Computed values

With PET-MAD-S 1.6 (machine-learned potential), we obtain for MoN2 [P-6m2] a volume of 9 Å³ per atom.

Calculations on Y4AgIn [P4/mmm] with DFT-PBEsol yield a C33 of 78.35 GPa, a C44 of 46.87 GPa, an unscreened plasma energy averaged over polarisation directions of 2.568 eV, a ħω_p,ab of 2.978 eV, a c-axis Drude plasma frequency of 1.430 eV and a direction-averaged ρλ of 21.22 10⁻¹⁶ Ω m².

Calculations on SrCa3Au4As4 [C2/m] with DFT (LDA) (remark: doubtful: it includes the strain energy of another functional's geometry) yield an E_f of -0.9 eV/atom.

Calculations on CaSnSeO6 [P312] with HISS+SOC yield a C13 of 55.48 GPa, a C33 of 131.1 GPa, a C44 of 47.25 GPa, a ν (Hill average) of 0.281, a vL (polycrystal) of 6.406 km s⁻¹ and an isotropic aggregate VS of 3.537 km s⁻¹.